Relaxed structures from a DFT study of these cases:
- the reaction Mg(Me2amd)* + F* + H(Me2amd)(g) → Mg(Me2amd)2* + HF(g) (Me2amd = N,N'-dimethylacetamidinate) at a top Mg atom (originally bonded to 5 F) on MgF2(110)
- the reaction Mg(Me2amd)2* → Mg vacancy + Mg(Me2amd)2(g) (Me2amd = N,N'-dimethylacetamidinate) at a top Mg atom (originally bonded to 5 F) on MgF2(110)
- the reaction Mg* + 2 F* → Mg vacancy + MgF2(g) at a top Mg atom (originally bonded to 5 F) on MgF2(110)
- the reaction Mg* + 2 F* + 2 H(Me2amd)(g) → Mg vacancy + Mg(Me2amd)2(g) + 2 HF(g) (Me2amd = N,N'-dimethylacetamidinate) at a top Mg atom (originally bonded to 5 F) on MgF2(110)
- the vacancy left by removing a top Mg atom (originally bonded to 5 F) and 2 F on MgF2(110)
- the etch reaction MgF2(s) + 2 H(Me2amd)(g) → Mg(Me2amd)2(g) + 2 HF(g) (Me2amd = N,N'-dimethylacetamidinate) of bulk MgF2 (P42/mnm)
- a top Mg atom (originally bonded to 5 F) carrying 1 Me2amd (the surface has 1 F fewer; Me2amd = N,N'-dimethylacetamidinate) on MgF2(110)
- a top Mg atom (originally bonded to 5 F) carrying 2 Me2amd (the surface has 2 F fewer; Me2amd = N,N'-dimethylacetamidinate) on MgF2(110)

They can include metastable forms and reference structures, such as a clean host or a free molecule. Learned potentials proposed many of the starting structures, and made any amorphous part.

A slab (C8F94H18Mg48N4), relaxed in r2SCAN+rVV10 with the first 40 atoms held:
172
Lattice="13.0206 0 0 6.5103 12.1487 0 0 0 30" pbc="T T F"
F 0.002 -0.001 6
F 6.512 -0.001 6
F 6.512 3.036 6
F 13.023 3.036 6
F 6.512 6.074 6
F 13.022 6.073 6
F 6.512 9.111 6
F 13.022 9.111 6
Mg 6.51 1.518 7.135
Mg 13.02 1.518 7.135
Mg 6.51 4.555 7.135
Mg 13.02 4.555 7.135
Mg 6.51 7.592 7.135
Mg 13.02 7.592 7.135
Mg 6.51 10.629 7.135
Mg 13.02 10.629 7.135
F 2.028 1.517 7.167
F 4.482 1.518 7.162
F 8.538 1.517 7.167
F 10.992 1.518 7.162
F 4.481 4.555 7.162
F 8.538 4.554 7.167
F 10.992 4.554 7.162
F 15.048 4.555 7.167
F 4.481 7.592 7.163
F 8.538 7.591 7.167
F 10.992 7.591 7.162
F 15.048 7.592 7.167
F 8.538 10.629 7.167
F 10.992 10.629 7.162
F 15.048 10.629 7.167
F 17.503 10.629 7.162
Mg 3.255 -0.001 7.346
Mg 9.765 -0.001 7.346
Mg 3.255 3.036 7.346
Mg 9.765 3.036 7.346
Mg 3.255 6.074 7.346
Mg 9.765 6.073 7.346
Mg 9.765 9.11 7.346
Mg 16.275 9.111 7.346
F 6.518 6.074 8.548
F 6.508 9.111 8.544
F 13.018 9.111 8.548
F 19.52 12.147 8.548
F 6.511 0.002 8.556
F 6.514 3.037 8.562
F 13.013 3.035 8.562
F 13.016 6.07 8.556
F 9.767 3.036 9.248
F 9.772 9.109 9.249
F 16.272 9.112 9.249
F 3.248 0.031 9.261
F 3.256 3.036 9.285
F 3.264 6.041 9.261
F 9.772 6.078 9.251
F 16.272 12.143 9.251
Mg 6.491 0.001 10.544
Mg 9.758 1.512 10.507
F 11.715 1.526 10.542
F 7.816 4.546 10.54
Mg 9.773 4.561 10.507
Mg 6.526 6.079 10.523
Mg 13.04 6.072 10.544
F 5.216 7.59 10.536
F 7.817 7.608 10.504
Mg 9.772 7.6 10.518
F 11.726 7.584 10.55
F 14.313 7.607 10.509
Mg 16.272 7.587 10.494
Mg 6.51 9.11 10.522
Mg 13.021 9.11 10.534
F 7.805 10.631 10.534
Mg 9.769 10.634 10.494
F 11.728 10.614 10.511
F 14.316 10.637 10.548
Mg 16.27 10.621 10.518
F 18.224 10.613 10.505
Mg 19.516 12.142 10.523
F 1.275 1.506 10.569
Mg 3.243 1.549 10.627
F 5.217 1.531 10.569
F 7.804 1.513 10.552
Mg 6.505 3.036 10.556
Mg 13.026 3.036 10.555
Mg 3.268 4.523 10.627
F 14.313 4.541 10.567
F 5.235 4.567 10.571
F 11.727 4.559 10.554
F 9.765 3.036 11.761
F 9.742 6.082 11.781
F 16.197 6.136 11.773
F 9.77 9.115 11.794
F 16.27 9.106 11.794
F 9.843 12.085 11.773
F 16.299 12.139 11.781
F 3.255 3.036 11.899
F 6.641 6.128 12.505
F 13.062 6.081 12.542
F 6.512 9.111 12.515
F 13.022 9.11 12.531
F 12.981 12.14 12.543
F 19.401 12.093 12.505
F 6.578 3.025 12.602
F 12.953 3.048 12.603
F 1.936 1.414 13.479
F 4.575 4.659 13.478
Mg 9.766 3.036 13.641
Mg 3.217 0.009 13.664
Mg 3.294 6.063 13.664
Mg 9.775 6.09 13.676
Mg 9.779 9.127 13.701
Mg 16.263 9.094 13.701
Mg 16.267 12.132 13.676
F 8.51 1.503 13.757
F 11.021 4.569 13.758
F 4.471 1.474 13.929
F 10.976 1.518 13.928
Mg 13.039 1.476 13.868
Mg 6.493 4.597 13.868
F 8.556 4.554 13.927
F 15.061 4.598 13.929
F 4.502 7.603 13.881
Mg 6.527 7.609 13.915
F 8.559 7.607 13.934
F 11.004 7.6 13.885
Mg 13.031 7.584 13.943
Mg 6.494 10.613 13.915
F 8.52 10.619 13.882
Mg 13.011 10.637 13.943
F 15.038 10.621 13.886
F 17.483 10.614 13.934
Mg 6.452 1.529 13.96
Mg 13.081 4.543 13.96
F 15.059 7.575 13.954
F 10.983 10.646 13.953
Mg 3.255 3.036 14.19
F 6.587 0.014 15.105
F 6.52 6.088 15.067
F 12.945 6.058 15.104
F 6.511 9.11 15.081
F 13.021 9.11 15.084
F 19.521 12.133 15.067
H 8.473 2.354 15.627
N 13.023 2.958 15.557
N 6.509 3.114 15.556
H 11.062 3.722 15.629
N 2.172 2.196 15.922
N 4.34 3.876 15.921
H 4.006 1.213 16.178
H 15.528 4.86 16.177
C 7.781 2.901 16.262
C 11.752 3.172 16.263
C 13.969 2.357 16.351
C 5.564 3.714 16.35
H 11.264 2.24 16.571
H 8.267 3.834 16.571
C 3.058 1.337 16.702
C 3.455 4.735 16.701
H 2.623 0.344 16.874
H 3.891 5.728 16.874
H 7.667 2.269 17.147
H 11.868 3.803 17.149
H 6.668 5.092 17.549
H 12.851 0.99 17.551
H 3.321 1.755 17.682
C 13.543 1.823 17.697
C 5.989 4.249 17.697
H 3.19 4.317 17.681
H 1.361 1.465 18.281
H 13.025 2.582 18.283
H 6.519 3.497 18.278
H 5.148 4.594 18.285

A slab (C8F94H18Mg48N4), relaxed in r2SCAN+rVV10 with the first 40 atoms held:
172
Lattice="13.0206 0 0 6.5103 12.1487 0 0 0 30" pbc="T T F"
F 0.002 -0.001 6
F 6.512 -0.001 6
F 6.512 3.036 6
F 13.023 3.036 6
F 6.512 6.074 6
F 13.022 6.073 6
F 6.512 9.111 6
F 13.022 9.111 6
Mg 6.51 1.518 7.135
Mg 13.02 1.518 7.135
Mg 6.51 4.555 7.135
Mg 13.02 4.555 7.135
Mg 6.51 7.592 7.135
Mg 13.02 7.592 7.135
Mg 6.51 10.629 7.135
Mg 13.02 10.629 7.135
F 2.028 1.517 7.167
F 4.482 1.518 7.162
F 8.538 1.517 7.167
F 10.992 1.518 7.162
F 4.481 4.555 7.162
F 8.538 4.554 7.167
F 10.992 4.554 7.162
F 15.048 4.555 7.167
F 4.481 7.592 7.163
F 8.538 7.591 7.167
F 10.992 7.591 7.162
F 15.048 7.592 7.167
F 8.538 10.629 7.167
F 10.992 10.629 7.162
F 15.048 10.629 7.167
F 17.503 10.629 7.162
Mg 3.255 -0.001 7.346
Mg 9.765 -0.001 7.346
Mg 3.255 3.036 7.346
Mg 9.765 3.036 7.346
Mg 3.255 6.074 7.346
Mg 9.765 6.073 7.346
Mg 9.765 9.11 7.346
Mg 16.275 9.111 7.346
F 13.009 -0.001 8.547
F 6.518 6.074 8.547
F 6.508 9.111 8.543
F 13.018 9.111 8.549
F 6.511 0.002 8.556
F 6.515 3.038 8.561
F 13.012 3.035 8.561
F 13.016 6.071 8.556
F 9.773 9.108 9.249
F 16.271 9.113 9.249
F 3.249 0.031 9.261
F 3.256 3.036 9.283
F 9.767 3.036 9.251
F 3.264 6.041 9.262
F 9.772 6.075 9.253
F 16.272 12.147 9.252
Mg 6.491 0.001 10.544
Mg 9.758 1.515 10.512
F 11.715 1.528 10.544
F 7.816 4.545 10.541
Mg 9.773 4.557 10.512
Mg 6.526 6.079 10.519
Mg 13.04 6.071 10.544
F 5.216 7.59 10.534
F 7.818 7.607 10.502
Mg 9.772 7.598 10.518
F 14.313 7.607 10.511
Mg 16.273 7.587 10.494
Mg 6.51 9.11 10.52
Mg 13.021 9.111 10.533
F 7.805 10.631 10.531
Mg 9.769 10.634 10.494
F 11.728 10.614 10.514
F 14.315 10.638 10.547
Mg 16.269 10.623 10.518
F 18.224 10.614 10.504
Mg 19.516 12.142 10.519
F 1.275 1.506 10.567
F 5.217 1.53 10.567
F 7.804 1.514 10.552
Mg 3.243 1.55 10.626
Mg 6.504 3.036 10.555
Mg 13.027 3.037 10.554
Mg 3.268 4.522 10.626
F 14.314 4.542 10.565
F 5.236 4.567 10.569
F 11.727 4.558 10.554
F 11.726 7.584 10.55
F 9.765 3.036 11.777
F 9.748 6.079 11.785
F 16.201 6.134 11.775
F 9.769 9.113 11.792
F 16.27 9.108 11.792
F 9.839 12.087 11.775
F 16.292 12.142 11.785
F 3.255 3.036 11.895
F 6.642 6.127 12.499
F 13.061 6.076 12.543
F 6.512 9.111 12.511
F 13.022 9.111 12.529
F 12.983 12.146 12.543
F 19.402 12.093 12.498
F 6.577 3.021 12.6
F 12.956 3.052 12.599
F 1.932 1.419 13.488
F 4.579 4.653 13.487
Mg 3.211 0.009 13.666
Mg 9.766 3.036 13.665
Mg 3.301 6.064 13.665
Mg 9.783 6.085 13.679
Mg 9.779 9.123 13.698
Mg 16.263 9.098 13.698
Mg 16.259 12.136 13.679
F 8.511 1.519 13.792
F 11.021 4.554 13.79
F 4.459 1.469 13.947
F 10.978 1.516 13.927
Mg 13.03 1.477 13.853
Mg 6.501 4.595 13.855
F 8.554 4.556 13.931
F 15.073 4.604 13.948
F 4.504 7.608 13.875
Mg 6.529 7.609 13.909
F 8.561 7.601 13.933
F 11.006 7.598 13.883
Mg 13.035 7.585 13.939
F 15.062 7.576 13.948
Mg 6.493 10.612 13.908
F 8.518 10.614 13.878
F 10.981 10.645 13.946
Mg 13.008 10.636 13.939
F 15.036 10.624 13.886
F 17.481 10.619 13.931
Mg 6.439 1.531 13.964
Mg 13.093 4.542 13.963
Mg 3.255 3.037 14.223
F 6.584 0.01 15.102
F 6.513 6.087 15.055
F 12.946 6.062 15.101
F 6.51 9.111 15.075
F 13.02 9.111 15.081
F 6.506 12.135 15.054
N 13.033 2.978 15.555
N 6.498 3.096 15.556
H 8.192 1.882 15.877
N 2.163 2.181 15.933
N 4.346 3.891 15.932
H 11.345 4.199 15.88
H 4.053 1.371 16.323
C 13.938 2.283 16.314
H 11.051 2.49 16.265
C 7.732 2.775 16.292
C 11.798 3.3 16.289
H 8.474 3.589 16.277
C 5.592 3.79 16.314
H 15.477 4.701 16.324
H 2.714 0.247 16.644
H 3.796 5.828 16.634
C 3.034 1.3 16.701
C 3.477 4.775 16.698
H 7.54 2.534 17.339
H 11.987 3.53 17.339
H 12.404 1.41 17.58
C 13.475 1.584 17.572
C 6.051 4.49 17.573
H 7.123 4.653 17.591
H 0.941 0.616 17.659
H 5.574 5.463 17.651
H 3.079 1.554 17.767
H 3.438 4.528 17.765
H 13.735 2.17 18.46
H 5.776 3.911 18.46
